Compound & Space group & Theory & Remark & Result \\
\hline
Pb3ZnSe2Te2 & Amm2 & PET-OMAD-S (machine-learned potential) & - & softest optical mode frequency at q = 0 (negative if unstable) 25.35 cm⁻¹ \\
MoSiGe & No. 153 & GGA-PBEsol & without LO-TO splitting & highest optical phonon frequency at Γ 356 cm⁻¹ \\
SnSTe & I212121 & SevenNet-l3i5+D3(BJ) (machine-learned potential) & doubtful: it relaxed to a cell whose proportions differ from the given one's by over 8% & softest optical mode frequency at q = 0 (negative if unstable) 21.05 cm⁻¹ \\
NbCoMo4 & Cmm2 & SCAN & - & D(E) averaged from about 0.2 eV below to about 0.2 eV above E$_{F}$ 0.715 states/eV per atom \\